DFT results

formula, symmetry, method, result
cubic Mn-Re-Ni-In compound Mn₃ReNi₈In₄, Pm3̄m, SevenNet-l3i5 (machine-learned potential), GH 24.41 GPa; VRH-averaged elastic modulus E 69.28 GPa; maximum zone-centre vibrational frequency of the computational cell 216.2 cm⁻¹; mixing energy relative to MnNi₂In and ReNi₂In in the Fm3̄m structure 28.28 meV per atom; νH 0.419
rhombohedral ordered Mg₀.₂Hg₀.₈S, R3m, PBE, GH 16.00 GPa; VRH-averaged elastic modulus E 43.48 GPa; single-crystal elastic constant C11 78.51 GPa; single-crystal elastic constant C12 41.01 GPa; single-crystal elastic constant C13 34.63 GPa; single-crystal elastic constant C33 83.23 GPa
monoclinic Al₅AsGaSb₅, Pm, SevenNet-l3i5 (machine-learned potential), GH 17.91 GPa; VRH-averaged elastic modulus E 47.76 GPa; maximum zone-centre vibrational frequency of the computational cell 307.8 cm⁻¹; mixing energy relative to GaAl₅Sb₆ and GaAl₅As₆ in the Pm structure 16.79 meV per atom; νH 0.333; Vickers hardness HV from an empirical formula 2.705 GPa
monoclinic AlGa₅N₅P, Cm, SevenNet-l3i5 (machine-learned potential), GH 67.16 GPa; VRH-averaged elastic modulus E 173.2 GPa; maximum zone-centre vibrational frequency of the computational cell 590.7 cm⁻¹; mixing energy relative to Ga₅AlN₆ and Ga₅AlP₆ in the Cm structure 173.4 meV per atom; νH 0.290; Vickers hardness HV from an empirical formula 10.14 GPa